Formula, Space group, Case, Functional, Remark, Result, lab value
PbSb2Te4, "R-3m, No. 166", "2D sheet, 1 layer", HSE06, -, ionisation energy 5.36 eV, -
pyrite-type AuSb2, -, -, r2SCAN, -, electronic density of states near the Fermi level (within about 0.4 eV) 0.414 states/eV per atom, -
titanium cobalt antimonide TiCoSb, "R3m, No. 160", "Sn atom occupying a Sb lattice site, under -2% of biaxial strain in the (111) plane (on the ordered crystal's own axes), 1 in 8", PBEsol, -, calculated largest eigenvalue gap in the neighborhood of the Fermi level 0.948 eV; calculated energy gap between occupied and unoccupied states 0.000 eV, -
WMoSe2Te2, P-6m2, "neutral Mo vacancy, under -0.75% of biaxial strain in the (0001) plane (on the ordered crystal's own axes), 24-atom cell, from the pure elements", vdW-DF, doubtful: it includes the strain energy of another functional's geometry, E_f 4.21 eV, -
Al3Ga3AsP5, "Cm, No. 8", -, PBEsol, -, mh* (harmonic average over directions) 0.255 m0; energy relative to the composition-weighted average of AlGaAs2 and AlGaP2 in their Cm forms 1.748 meV per atom, -
yttrium indium nitride YInN2, "I41/amd, No. 141", "(001)-oriented surface, 9.3 Å film", PBEsol, -, vacuum work function 3.81 eV, -
indium oxide In2O3, "Pbcn, No. 60", -, HSE06@PBE, -, calculated lowest direct bandgap 2.486 eV, In2O3 (Ia-3): band gap = 2.6 eV
sodium silver indium sulfide Na2AgIn3S6, "C2/m, No. 12", "(010)-oriented surface, 17.0 Å film", HSE06@PBE, -, calculated lowest direct bandgap 2.227 eV, -